Relaxed structures from a DFT study of Ge on B's site at the As core of the 30° Shockley partial in BAs (F-43m)

They can include metastable forms and reference structures, such as a clean host or a free molecule. Learned potentials proposed many of the starting structures, and made any amorphous part.

The defect in the dipole's cell (As288B287Ge, charge +1), relaxed in r2SCAN:
576
Lattice="18.0959 -16.6167 0.8433 17.1672 16.6167 -0.6945 0 0 13.5337" pbc="T T T"
As 10.573 7.989 -0.266
B 24.258 8.634 -0.211
B 12.545 8.655 -0.167
B 14.59 3.106 -0.056
As 14.533 5.179 -0.113
As 20.4 5.177 -0.092
B 16.488 5.866 -0.091
B 22.338 5.874 -0.137
As 16.467 7.938 -0.104
As 22.319 7.934 -0.146
B 18.422 8.623 -0.099
As 12.553 10.734 -0.147
As 18.424 10.693 -0.076
B 14.528 11.405 -0.084
B 20.375 11.376 -0.095
As 18.515 2.413 -0.019
B 20.447 3.11 -0.046
As 20.395 13.444 -0.038
As 14.572 13.478 -0.016
B 16.547 14.168 0.009
As 16.668 -0.354 0.088
B 12.807 0.326 0.078
B 18.596 0.342 0.067
B 22.655 -2.403 0.223
As 10.915 -0.4 0.153
B 10.942 -2.483 0.255
As 24.707 -5.84 0.378
B 9.051 -5.305 0.401
As 9.053 -3.285 0.396
As 26.687 -3.011 0.421
As 7.09 -5.941 0.499
B 26.682 -5.123 0.471
B 5.169 -2.495 0.614
B 28.708 -2.371 0.775
As 5.21 -0.403 0.756
B 3.333 0.345 0.834
As 34.77 -0.355 0.973
B 32.855 0.354 1.019
As 3.503 2.433 1.025
B 5.494 3.113 1.099
As 28.854 -0.292 1.155
As 5.582 5.2 1.151
B 29.113 3.185 1.295
As 29.138 5.233 1.323
B 7.558 5.91 1.348
B 25.252 5.911 1.444
B 9.568 8.676 1.394
As 27.18 2.523 1.487
As 11.574 5.181 1.504
As 23.322 5.193 1.541
As 13.523 7.952 1.542
As 25.24 7.957 1.451
As 21.437 2.422 1.646
B 11.676 3.097 1.596
B 23.361 3.128 1.583
As 17.474 5.175 1.611
B 13.54 5.872 1.559
B 19.42 5.864 1.6
As 19.397 7.931 1.588
B 15.488 8.632 1.584
B 21.344 8.617 1.558
As 15.496 10.708 1.61
As 21.341 10.678 1.577
B 17.459 11.392 1.627
B 21.534 0.351 1.729
As 9.784 2.286 1.708
As 15.586 2.411 1.664
B 17.527 3.105 1.66
As 17.495 13.465 1.689
B 19.453 14.157 1.681
B 17.743 -13.473 1.846
As 8.093 -0.57 1.756
As 13.756 -0.367 1.806
As 19.603 -0.348 1.761
As 25.397 -0.291 1.752
B 9.934 0.248 1.85
B 15.684 0.34 1.771
As 15.786 -14.173 1.855
As 17.792 -11.401 1.907
B 19.754 -10.71 1.924
As 19.775 -8.634 1.949
B 15.864 -7.945 1.945
As 15.851 -5.878 1.934
B 17.797 -5.184 1.922
As 17.754 -3.114 1.873
B 13.842 -2.437 1.887
B 19.698 -2.419 1.87
B 13.913 -10.699 1.958
As 13.919 -8.638 1.977
B 21.739 -7.944 1.991
As 21.735 -5.866 1.973
B 11.947 -5.217 1.991
B 23.697 -5.164 2.036
As 11.918 -3.151 1.952
As 23.666 -3.086 1.965
B 25.62 -2.353 2.021
B 10.023 -7.983 2.078
As 10.016 -5.934 2.085
B 8.068 -2.576 2.08
As 25.682 -8.618 2.156
As 27.679 -5.842 2.21
B 6.119 -5.263 2.216
B 27.167 0.572 2.174
As 6.129 -3.213 2.255
B 29.667 -5.186 2.378
B 6.345 0.309 2.414
As 29.706 -3.107 2.451
B 31.71 -2.437 2.528
As 2.374 -0.366 2.507
B 0.459 0.349 2.553
As 31.903 -0.353 2.697
B 30.026 0.351 2.776
As 6.551 2.378 2.764
As 30.078 2.454 2.928
B 28.168 5.922 3.036
B 26.207 3.287 3.139
As 8.585 5.148 3.062
As 26.207 5.29 3.132
As 10.556 7.961 3.12
B 8.582 3.029 3.151
B 10.56 5.862 3.157
B 22.345 5.872 3.245
As 22.322 7.933 3.237
B 12.532 8.643 3.219
B 24.267 8.622 3.173
As 12.544 10.728 3.241
As 12.661 2.398 3.333
As 24.326 2.459 3.278
B 14.601 3.105 3.34
B 20.454 3.108 3.336
As 14.533 5.179 3.274
As 20.405 5.176 3.29
B 16.488 5.867 3.293
As 16.468 7.939 3.28
B 18.424 8.625 3.284
As 18.428 10.696 3.307
B 14.521 11.402 3.304
B 20.383 11.382 3.287
As 20.415 13.454 3.341
B 18.618 0.343 3.446
B 24.362 0.37 3.391
As 18.521 2.413 3.363
As 14.563 13.477 3.375
B 16.537 14.167 3.399
As 18.685 -14.176 3.531
As 16.686 -0.353 3.468
As 22.477 -0.334 3.459
B 12.755 0.324 3.489
B 14.845 -13.464 3.575
B 20.652 -13.474 3.562
As 14.878 -11.397 3.629
As 20.724 -11.401 3.618
B 16.827 -10.706 3.61
As 16.84 -8.636 3.633
B 18.794 -7.945 3.636
As 18.783 -5.873 3.623
B 14.87 -5.192 3.626
B 20.737 -5.182 3.645
As 14.831 -3.125 3.58
As 20.695 -3.11 3.588
B 16.765 -2.424 3.553
B 22.641 -2.403 3.611
As 10.832 -0.427 3.586
B 22.702 -10.718 3.68
As 11.004 -8.652 3.745
As 22.727 -8.631 3.7
B 12.944 -7.953 3.68
As 12.933 -5.894 3.671
B 10.935 -2.482 3.655
B 24.696 -7.926 3.809
As 24.708 -5.837 3.767
B 9.027 -5.244 3.791
As 9.016 -3.178 3.793
As 26.702 -3.025 3.799
As 7.089 -5.94 3.884
B 26.688 -5.129 3.854
B 5.204 -2.484 3.99
B 27.228 0.567 3.998
B 28.736 -2.387 4.137
As 5.336 -0.396 4.103
B 3.409 0.34 4.183
As 34.744 -0.356 4.383
As 28.986 -0.316 4.417
B 32.824 0.352 4.433
As 3.551 2.427 4.381
B 5.553 3.108 4.451
As 5.596 5.191 4.532
B 29.131 3.194 4.646
As 27.212 2.515 4.717
As 29.144 5.238 4.696
B 7.58 5.861 4.701
B 9.566 8.669 4.776
As 9.629 2.353 4.922
As 11.565 5.169 4.884
As 23.32 5.195 4.934
B 13.532 5.865 4.943
B 25.251 5.913 4.856
As 13.519 7.945 4.924
As 25.24 7.958 4.855
B 21.343 8.616 4.941
As 25.524 -0.277 5.013
As 15.596 2.411 5.049
As 21.433 2.422 5.038
B 11.606 3.085 4.958
B 17.533 3.105 5.044
B 23.356 3.13 4.974
As 17.476 5.175 4.993
B 19.421 5.864 4.982
As 19.397 7.93 4.971
B 15.486 8.629 4.967
As 15.497 10.704 4.991
As 21.338 10.676 4.962
B 17.461 11.391 5.008
B 15.697 0.34 5.142
B 21.515 0.351 5.137
As 17.501 13.464 5.068
B 19.461 14.158 5.057
As 15.777 -14.173 5.248
B 17.735 -13.472 5.238
As 13.777 -0.367 5.173
As 19.592 -0.349 5.164
As 17.79 -11.4 5.293
B 13.916 -10.696 5.337
B 19.753 -10.706 5.31
As 19.775 -8.632 5.334
B 15.865 -7.944 5.329
As 15.851 -5.878 5.318
B 17.796 -5.184 5.306
As 11.925 -3.159 5.333
As 17.753 -3.115 5.258
As 23.679 -3.073 5.345
B 13.847 -2.438 5.266
B 19.695 -2.42 5.256
B 9.799 0.291 5.255
As 13.921 -8.637 5.359
B 21.74 -7.942 5.376
As 21.739 -5.862 5.356
B 11.951 -5.221 5.372
B 23.703 -5.155 5.42
B 25.645 -2.34 5.386
As 25.694 -8.652 5.523
B 10.024 -7.985 5.451
As 10.019 -5.938 5.45
B 8.043 -2.568 5.548
As 27.675 -5.846 5.595
B 6.113 -5.265 5.602
As 6.115 -3.216 5.651
B 29.659 -5.183 5.767
As 29.693 -3.098 5.847
B 31.69 -2.432 5.919
As 8.033 -0.565 5.912
As 2.41 -0.364 5.863
B 0.494 0.349 5.915
B 6.232 0.332 5.851
As 31.803 -0.341 6.111
B 29.855 0.385 6.199
As 6.525 2.396 6.157
As 30.027 2.466 6.318
As 8.574 5.146 6.443
B 28.173 5.909 6.418
B 8.563 3.038 6.488
B 26.269 3.117 6.511
As 26.242 5.199 6.509
B 10.554 5.858 6.536
As 10.555 7.956 6.5
B 22.339 5.874 6.63
As 22.319 7.934 6.62
B 12.531 8.639 6.599
B 24.259 8.634 6.556
As 12.547 10.723 6.62
B 24.512 0.383 6.739
As 12.64 2.402 6.688
As 18.519 2.413 6.748
As 24.349 2.442 6.654
B 14.589 3.107 6.712
B 20.45 3.11 6.721
As 14.533 5.179 6.654
As 20.401 5.177 6.675
B 16.488 5.867 6.676
As 16.467 7.938 6.663
B 18.422 8.624 6.668
As 18.425 10.694 6.691
B 14.524 11.4 6.682
B 20.377 11.379 6.671
As 20.4 13.449 6.726
As 22.559 -0.333 6.82
B 12.804 0.33 6.846
B 18.598 0.342 6.834
As 14.57 13.475 6.75
B 16.545 14.166 6.775
As 18.706 -14.177 6.903
B 20.68 -13.478 6.925
B 16.761 -2.425 6.937
As 10.911 -0.395 6.922
As 16.671 -0.355 6.855
B 14.819 -13.47 6.962
As 14.868 -11.399 7.014
As 20.732 -11.403 6.995
B 16.822 -10.707 6.993
As 16.838 -8.636 7.016
B 18.792 -7.943 7.02
As 18.785 -5.871 7.006
B 14.867 -5.194 7.01
B 20.74 -5.178 7.027
As 14.828 -3.126 6.965
As 20.701 -3.105 6.969
B 10.942 -2.48 7.025
B 22.654 -2.401 6.99
B 22.708 -10.723 7.057
As 10.998 -8.653 7.129
As 22.731 -8.637 7.081
B 12.942 -7.959 7.064
As 12.929 -5.899 7.055
As 24.709 -5.846 7.145
B 24.703 -7.945 7.178
B 9.052 -5.307 7.169
B 26.682 -5.125 7.238
As 9.054 -3.287 7.165
As 26.687 -3.012 7.188
As 7.091 -5.942 7.265
B 5.174 -2.48 7.374
B 28.708 -2.371 7.541
As 5.223 -0.377 7.506
B 3.339 0.349 7.594
As 34.769 -0.357 7.737
B 32.854 0.354 7.784
As 3.537 2.433 7.769
B 5.543 3.114 7.84
As 28.853 -0.293 7.922
As 5.591 5.194 7.92
B 29.112 3.185 8.063
As 29.138 5.233 8.09
B 7.575 5.864 8.081
As 9.651 2.364 8.241
B 25.252 5.911 8.211
As 25.24 7.957 8.218
B 9.566 8.668 8.155
As 27.18 2.523 8.254
B 11.615 3.095 8.329
As 11.569 5.174 8.26
As 23.323 5.193 8.308
B 13.535 5.869 8.325
As 13.52 7.948 8.307
B 21.344 8.618 8.324
As 21.341 10.679 8.343
As 15.592 2.411 8.424
As 21.438 2.422 8.413
B 17.531 3.105 8.424
B 23.362 3.128 8.35
As 17.475 5.175 8.377
B 19.421 5.864 8.366
As 19.398 7.931 8.355
B 15.485 8.631 8.35
As 15.495 10.706 8.375
B 17.458 11.391 8.393
B 19.453 14.157 8.444
As 8.092 -0.57 8.516
As 19.604 -0.348 8.528
As 25.397 -0.291 8.519
B 15.686 0.34 8.536
B 21.534 0.352 8.496
As 17.495 13.465 8.454
As 15.785 -14.173 8.619
B 17.74 -13.472 8.607
As 17.755 -3.114 8.64
B 19.698 -2.419 8.636
As 13.757 -0.367 8.568
B 9.905 0.306 8.575
As 17.792 -11.401 8.672
B 13.913 -10.699 8.725
B 19.754 -10.708 8.687
As 13.919 -8.639 8.744
As 19.775 -8.634 8.714
B 15.864 -7.945 8.712
As 15.852 -5.879 8.701
As 21.735 -5.866 8.738
B 17.797 -5.184 8.689
As 11.921 -3.159 8.712
As 23.666 -3.085 8.73
B 13.843 -2.438 8.652
B 10.023 -7.984 8.845
B 21.738 -7.944 8.754
B 11.949 -5.221 8.755
B 23.696 -5.163 8.799
B 8.068 -2.576 8.847
B 25.619 -2.353 8.788
As 25.693 -8.651 8.903
As 10.017 -5.935 8.852
B 27.167 0.572 8.941
As 27.678 -5.848 8.974
B 6.118 -5.261 8.98
As 6.128 -3.211 9.015
B 29.665 -5.189 9.143
As 29.706 -3.109 9.217
B 6.341 0.307 9.177
B 31.71 -2.439 9.294
As 2.373 -0.366 9.265
B 0.459 0.349 9.315
As 31.903 -0.353 9.462
B 30.026 0.351 9.543
As 6.543 2.378 9.521
As 30.078 2.454 9.694
B 8.567 3.037 9.812
As 8.581 5.15 9.816
B 28.168 5.921 9.803
B 26.208 3.287 9.906
As 26.207 5.29 9.9
B 10.558 5.861 9.914
As 10.556 7.96 9.882
B 24.267 8.623 9.939
As 24.327 2.459 10.046
As 14.533 5.178 10.035
B 22.345 5.872 10.012
As 16.468 7.938 10.045
As 22.322 7.933 10.003
B 12.532 8.642 9.983
As 12.544 10.728 10.006
As 12.657 2.4 10.057
As 18.521 2.413 10.129
B 14.598 3.104 10.089
B 20.454 3.108 10.103
As 20.405 5.176 10.057
B 16.487 5.866 10.059
B 18.423 8.624 10.05
As 18.427 10.694 10.073
B 14.522 11.402 10.07
B 20.38 11.379 10.053
As 20.409 13.449 10.105
As 14.564 13.477 10.141
As 16.686 -0.353 10.234
As 22.477 -0.334 10.226
B 12.753 0.326 10.246
B 18.618 0.343 10.212
B 24.362 0.37 10.158
B 16.538 14.167 10.164
As 18.685 -14.177 10.284
B 14.845 -13.464 10.34
B 20.651 -13.473 10.299
As 14.832 -3.125 10.346
B 16.765 -2.424 10.319
As 10.829 -0.427 10.307
As 14.878 -11.397 10.396
As 20.723 -11.4 10.378
B 16.827 -10.706 10.375
B 22.7 -10.714 10.437
As 16.84 -8.636 10.399
B 12.945 -7.954 10.447
B 18.794 -7.945 10.402
As 12.933 -5.894 10.438
As 18.783 -5.873 10.39
B 14.87 -5.192 10.393
B 20.737 -5.182 10.41
As 20.695 -3.11 10.354
B 10.935 -2.483 10.403
B 22.641 -2.403 10.377
As 11.004 -8.653 10.512
As 22.726 -8.63 10.462
As 24.708 -5.838 10.523
B 24.697 -7.93 10.55
As 7.089 -5.938 10.649
B 9.027 -5.244 10.559
B 26.688 -5.129 10.616
As 9.016 -3.178 10.556
As 26.702 -3.025 10.564
B 5.197 -2.496 10.75
B 27.229 0.567 10.765
B 28.736 -2.387 10.903
As 5.318 -0.417 10.85
B 3.399 0.336 10.943
As 34.746 -0.356 11.148
As 3.514 2.427 11.125
As 28.987 -0.316 11.183
B 32.825 0.352 11.199
B 5.495 3.117 11.167
As 5.583 5.201 11.294
B 29.133 3.194 11.413
B 7.562 5.904 11.432
As 9.731 2.286 11.486
As 27.213 2.515 11.485
As 29.144 5.238 11.463
B 9.568 8.678 11.536
As 11.566 5.174 11.641
B 25.25 5.914 11.623
As 25.239 7.959 11.621
B 11.649 3.089 11.7
B 23.355 3.13 11.741
As 23.32 5.195 11.701
B 13.536 5.867 11.708
B 19.421 5.864 11.748
As 13.522 7.948 11.689
As 19.397 7.93 11.737
B 15.488 8.629 11.733
B 21.343 8.616 11.708
As 21.337 10.676 11.728
As 25.525 -0.277 11.78
As 15.589 2.411 11.808
As 21.433 2.422 11.805
B 17.529 3.105 11.808
As 17.475 5.175 11.759
As 15.498 10.705 11.757
B 17.461 11.39 11.775
As 17.501 13.464 11.835
B 19.461 14.156 11.823
As 13.774 -0.366 11.934
As 19.592 -0.348 11.931
B 15.695 0.34 11.907
B 21.514 0.351 11.904
As 15.779 -14.173 12.012
B 17.738 -13.472 11.999
As 17.753 -3.115 12.025
B 13.846 -2.437 12.031
B 19.694 -2.42 12.023
B 9.814 0.259 11.992
As 17.79 -11.401 12.058
B 13.917 -10.696 12.105
B 19.753 -10.708 12.073
As 13.921 -8.636 12.127
As 19.775 -8.632 12.099
B 15.865 -7.944 12.096
B 21.74 -7.941 12.139
As 15.851 -5.878 12.085
As 21.739 -5.861 12.122
B 11.95 -5.219 12.136
B 17.796 -5.184 12.073
As 11.923 -3.154 12.092
As 23.679 -3.074 12.109
B 10.024 -7.984 12.218
As 10.018 -5.937 12.216
B 23.704 -5.158 12.181
B 25.645 -2.341 12.151
As 25.685 -8.621 12.272
B 8.041 -2.563 12.313
As 27.676 -5.839 12.359
B 6.113 -5.265 12.369
As 6.112 -3.216 12.416
B 29.661 -5.18 12.532
As 29.694 -3.096 12.613
As 2.407 -0.366 12.631
B 6.182 0.275 12.608
B 31.691 -2.43 12.686
As 8.027 -0.554 12.676
B 0.492 0.349 12.683
As 31.805 -0.34 12.878
As 6.284 2.323 12.884
B 29.856 0.385 12.965
As 30.029 2.466 13.085
As 8.573 5.371 13.203
B 28.174 5.909 13.185
Ge 8.537 3.01 13.31
B 26.269 3.117 13.278
As 26.242 5.199 13.276
B 10.591 5.9 13.302
As 24.349 2.442 13.421
B 24.512 0.382 13.506
As 12.646 2.395 13.455
As 22.559 -0.334 13.586
As 18.7 -14.176 13.67
B 14.822 -13.47 13.729
B 20.672 -13.478 13.692
As 14.826 -3.124 13.731
As 20.702 -3.105 13.736
B 16.76 -2.425 13.704
As 14.869 -11.399 13.78
As 20.727 -11.403 13.762
B 16.823 -10.708 13.76
B 22.701 -10.718 13.823
As 16.839 -8.637 13.783
As 22.728 -8.632 13.847
B 12.942 -7.957 13.831
B 18.794 -7.944 13.787
As 12.927 -5.895 13.822
As 18.785 -5.872 13.773
B 14.866 -5.193 13.777
B 20.74 -5.179 13.794
As 10.998 -8.653 13.895
B 24.699 -7.936 13.945
